{"formula": "a-Si0.6Ga0.4O1.8/MoS2 monolayer insulator-semiconductor interface", "xc": "dielectric-dependent PBE0", "remark": "a learned potential made the glass; this method failed its lab check", "calculated insulator gap [eV]": 7.315}
{"formula": "SiO2 (100) (P41212) with a tetragonal AlInP2 (100) [zincblende (110)] overlayer", "xc": "r²SCAN+rVV10 with HSE06 band edges", "valence offset (film less substrate) [eV]": 2.83, "conduction offset (film less substrate) [eV]": -2.54}
{"formula": "skutterudite IrAs3 (110) grown on monoclinic As2S3 (010)", "xc": "r²SCAN+rVV10", "work of separation [J/m²]": 0.95, "shortest distance across [Å]": 2.35, "interface dipole [eV]": -0.24}
{"formula": "film of TaPd2 on 4H-SiC (000-1)", "xc": "r2SCAN meta-GGA", "interface energy [J/m²]": 1.42}
{"formula": "cubic InP (100) with a cubic CdSe (100) overlayer, fit 2", "xc": "HSE06 hybrid DFT", "remark": "this method missed its lab check", "conduction offset (film less substrate) [eV]": -0.16}
{"formula": "film of LaPt5 on InAlAs2 (001)", "xc": "r2SCAN meta-GGA", "interface energy [J/m²]": 0.59}
{"formula": "film of ZrNi2Si2 on AlP (110)", "xc": "r2SCAN meta-GGA", "interface energy [J/m²]": 1.16}
{"formula": "film of Ta3Sn on AlN (10-10)", "xc": "r2SCAN meta-GGA", "interface energy [J/m²]": 2.50}
{"formula": "molybdenum in titanium at 550 K", "xc": "r2SCAN meta-GGA", "free energy of segregation to grain boundaries [eV]": -0.405, "segregation energy at the deepest site [eV]": -0.762, "volume added per dissolved atom [Å³]": -2.280}
{"formula": "crystalline Mo3Tc/a-ZrO2 interface, with 2 interfacial O atoms per nm²", "xc": "r2SCAN meta-GGA", "remark": "a learned potential made the glass", "work function of the parted electrode [eV]": 4.677, "unrelaxed work of separation [J/m²]": 3.112}
{"formula": "SiO2 (001) (I-42d) grown on rhombohedral NaScO2 (10-14)", "xc": "r²SCAN+rVV10", "work of separation [J/m²]": 1.33, "shortest distance across [Å]": 1.62, "interface dipole [eV]": 3.68}
{"formula": "film of LaSi2 on O-terminated diamond (110)", "xc": "r2SCAN meta-GGA", "interface energy [J/m²]": -3.58}
{"formula": "film of CoSb on 3C-SiC (100)", "xc": "r²SCAN with HSE06 band edges", "remark": "this method failed its lab check", "electron barrier [eV]": 0.50, "hole barrier [eV]": 1.72}
{"formula": "Pm-3m FeCo(110) on P4/nmm SrTiN2(001)", "xc": "r²SCAN+rVV10 with HSE06 band edges", "remark": "this method failed a lab check: a barrier's change between two metals on one substrate", "electron barrier [eV]": 0.48, "hole barrier [eV]": 1.43}
{"formula": "film of Nb3Sn on O-terminated diamond (110)", "xc": "r2SCAN meta-GGA", "interface energy [J/m²]": -3.08}
{"formula": "trigonal Ti2O (0001) grown on rhombohedral YOF (0001)", "xc": "r²SCAN+rVV10", "shortest distance across [Å]": 2.10, "interface dipole [eV]": 2.33}
{"formula": "orthorhombic NiFe2O4 (100) [spinel (110)] grown on cubic TiNiSn (110)", "xc": "r²SCAN+rVV10", "work of separation [J/m²]": 2.72, "shortest distance across [Å]": 1.80, "interface dipole [eV]": 0.91}
{"formula": "tetragonal TiAl (101) grown on β-Mg2V2O7 (010)", "xc": "r²SCAN+rVV10", "remark": "this method failed a lab check: work of separation", "work of separation [J/m²]": 1.98}
{"formula": "film of NbH2 on 3C-SiC (100)", "xc": "r2SCAN meta-GGA", "interface energy [J/m²]": 1.14}
{"formula": "Ag3Co/a-HfO2 interface", "xc": "r2SCAN meta-GGA", "remark": "a learned potential made the glass; this method failed a lab check: effective work function on HfO₂", "effective work function [eV]": 4.093}
{"formula": "PbFCl-type LaSF (001) grown on cubic BaSnO3 (100)", "xc": "r²SCAN+rVV10", "work of separation [J/m²]": 1.30, "shortest distance across [Å]": 2.46, "interface dipole [eV]": 0.81}
{"formula": "rhombohedral Pt2Te3 (0001) grown on tetragonal Sr4P2O (001)", "xc": "r²SCAN+rVV10", "shortest distance across [Å]": 3.36, "interface dipole [eV]": 1.58}
{"formula": "W3Cu/a-ZrO2 interface", "xc": "r2SCAN meta-GGA", "remark": "a learned potential made the glass; this method failed a lab check: effective work function on HfO₂", "effective work function [eV]": 4.093}
{"formula": "amorphous HfSiO4 on 4H-SiC", "xc": "r2SCAN meta-GGA", "remark": "a learned potential made the glass", "insulator density [g/cm³]": 5.170, "insulator's optical permittivity": 2.932}